Calculated properties

We ran DFT-LDA on MgSiO<sub>3</sub> ilmenite (remark: doubtful) and found that its ΔE relative to Pbcn is 28.86 meV/atom.